First-principles data

Task: estimate the r²SCAN result for Ga5P3As2 (C2) (-3% biaxial strain in the (010) plane, other dimensions held).
Answer: average distance from each atom to its closest neighbor 2.332 angstrom, minimum first-shell distance around P 2.316 angstrom and longest P–neighbour distance in the first coordination sphere 2.323 angstrom

Q: What does r2SCAN+D3(BJ) give for SnZrSe₂Te₂ (Cm, monoclinic) (biaxially strained by -3.6% in the (100) plane, cell otherwise fixed)?
A: The average distance from each atom to its closest neighbor is 2.722 angstrom, the minimum first-shell distance around Zr is 2.611 angstrom and the longest Zr–neighbour distance in the first coordination sphere is 2.942 angstrom.

Task: estimate the r²SCAN result for Sc₂GeO₅ (C2/c, monoclinic) (+2% [010] uniaxial strain, lateral dimensions fixed).
Answer: average distance from each atom to its closest neighbor 1.875 angstrom, minimum first-shell distance around Sc 2.053 angstrom and longest Sc–neighbour distance in the first coordination sphere 2.204 angstrom

Task: estimate the r²SCAN result for InGa₃SbAs₃ (P1, triclinic) (at the lattice parameters of InAl₃SbAs₃).
Answer: average distance from each atom to its closest neighbor 2.504 angstrom and average distance from the Ga site to its 4 nearest neighbors 2.530 angstrom

Task: estimate the r²SCAN result for the calcium vanadium oxide Ca₃V₂O₇ (I4/mmm, tetragonal) (at the lattice parameters of Sr₃V₂O₇).
Answer: average distance from each atom to its closest neighbor 2.083 angstrom and avg. 1NN shell distance (Ca site) 2.681 angstrom

Q: What does GGA-PBEsol give for PtCu₄In intermetallic (P6̄m2, hexagonal) (at the lattice parameters of PtNi₄In)?
A: The average distance from each atom to its closest neighbor is 2.438 angstrom and the avg. 1NN shell distance (Cu site) is 2.661 angstrom.

Q: What does r²SCAN give for Y₃PdZn₂ intermetallic (P4/mmm, tetragonal) (+2.4% [001] uniaxial strain, lateral dimensions fixed)?
A: The average distance from each atom to its closest neighbor is 3.069 angstrom, the minimum first-shell distance around Zn is 3.083 angstrom and the longest Zn–neighbour distance in the first coordination sphere is 3.622 angstrom.

Q: What does GGA-PBEsol give for MnFe₃Ni₈ intermetallic (Fmmm, orthorhombic) (+1.5% [001]/[010] shear strain)?
A: The average distance from each atom to its closest neighbor is 2.443 angstrom, the minimum first-shell distance around Mn is 2.472 angstrom and the longest Mn–neighbour distance in the first coordination sphere is 2.563 angstrom.

Task: estimate the r²SCAN result for the yttrium indium sulfide Y₃InS₆ (Cmc2₁, orthorhombic) (at the lattice parameters of Bi₃InS₆).
Answer: average distance from each atom to its closest neighbor 2.622 angstrom and average distance from the Y site to its 7 nearest neighbors 2.901 angstrom

Q: What does r²SCAN give for the magnesium vanadium oxide MgV₂O₅ (Cmcm, orthorhombic) (+2.4% [001] uniaxial strain, lateral dimensions fixed)?
A: The average distance from each atom to its closest neighbor is 1.809 angstrom, the minimum first-shell distance around O is 1.634 angstrom and the longest O–neighbour distance in the first coordination sphere is 2.038 angstrom.

Task: estimate the r²SCAN result for In₄Al₃P₆Sb (R3m, rhombohedral) (at the lattice parameters of In₄Ga₃P₆Sb).
Answer: average distance from each atom to its closest neighbor 2.473 angstrom and average distance from the Al site to its 4 nearest neighbors 2.495 angstrom

Q: What does r²SCAN give for the lead germanide Pb₃Ge₅ (R3m, rhombohedral) (at the lattice parameters of Sn₃Ge₅)?
A: The average distance from each atom to its closest neighbor is 2.543 angstrom and the average distance from the Pb site to its 4 nearest neighbors is 2.786 angstrom.

Q: What does r²SCAN give for the zirconium nickel oxide Zr₃NiO (Cmcm, orthorhombic) (biaxially strained by -3% in the (001) plane, cell otherwise fixed)?
A: The average distance from each atom to its closest neighbor is 2.318 angstrom, the minimum first-shell distance around Zr is 2.232 angstrom and the longest Zr–neighbour distance in the first coordination sphere is 2.302 angstrom.

Task: estimate the r²SCAN result for MgMnCoPt intermetallic (P4̄2m, tetragonal) (biaxially strained by +2% in the (100) plane, cell otherwise fixed).
Answer: average distance from each atom to its closest neighbor 2.632 angstrom, minimum first-shell distance around Mn 2.582 angstrom and longest Mn–neighbour distance in the first coordination sphere 3.300 angstrom

Task: estimate the r²SCAN result for SiP₂O₇ (P6₃/m, hexagonal) (remark: doubtful).
Answer: average distance from each atom to its closest neighbor 1.540 angstrom

Q: What does r2SCAN+rVV10 give for GaAl₅N₅Sb (P3m1, trigonal) (biaxially strained by +2.25% in the (0001) plane, cell otherwise fixed)?
A: The average distance from each atom to its closest neighbor is 1.992 angstrom, the minimum first-shell distance around Sb is 2.775 angstrom and the longest Sb–neighbour distance in the first coordination sphere is 3.170 angstrom.

Q: What does r²SCAN give for Nb4Ga3 (P6/mmm) (+1% uniaxial strain along [1-100], other dimensions held)?
A: The average distance from each atom to its closest neighbor is 2.618 angstrom, the minimum first-shell distance around Ga is 2.569 angstrom and the longest Ga–neighbour distance in the first coordination sphere is 2.923 angstrom.

Q: What does GGA-PBEsol give for Mn2CoAl3 (P4/mmm) (+3% biaxial strain in the (001) plane, other dimensions held)?
A: The average distance from each atom to its closest neighbor is 2.548 angstrom, the minimum first-shell distance around Mn is 2.612 angstrom and the longest Mn–neighbour distance in the first coordination sphere is 2.850 angstrom.

Task: estimate the r²SCAN result for Zr2OsSi2 (C2/m) (on the lattice of Zr2FeSi2).
Answer: average distance from each atom to its closest neighbor 2.491 angstrom and average distance from the Os site to its 4 nearest neighbors 2.357 angstrom

Q: What does r²SCAN give for SrMgHg₂In₂ intermetallic (P3̄m1, trigonal) (at the lattice parameters of SrMgAg₂In₂)?
A: The average distance from each atom to its closest neighbor is 2.944 angstrom and the average distance from the Hg site to its 7 nearest neighbors is 3.027 angstrom.

Task: estimate the GGA-PBEsol result for Fe4ZnGa (C2/m) (spins up-up-down).
Answer: average distance from each atom to its closest neighbor 2.444 angstrom

Q: What does r²SCAN give for the tantalum chromium tungsten carbide Ta₃CrW₂C₃ (P3m1, trigonal) (at the lattice parameters of Ta₃NbW₂C₃)?
A: The average distance from each atom to its closest neighbor is 2.145 angstrom and the average distance from the Cr site to its 3 nearest neighbors is 2.039 angstrom.

Q: What does GGA-PBEsol give for ordered Mg₀.₅Zn₀.₅Se (P6̄m2, hexagonal) (+3% [0001] uniaxial strain, lateral dimensions fixed)?
A: The average distance from each atom to its closest neighbor is 2.513 angstrom, the minimum first-shell distance around Mg is 2.513 angstrom and the longest Mg–neighbour distance in the first coordination sphere is 2.908 angstrom.

Q: What does r²SCAN give for alpha-W (-1.5% [110] uniaxial strain, lateral dimensions fixed)?
A: The average distance from each atom to its closest neighbor is 2.720 angstrom, the minimum first-shell distance around W is 2.720 angstrom and the longest W–neighbour distance in the first coordination sphere is 2.748 angstrom.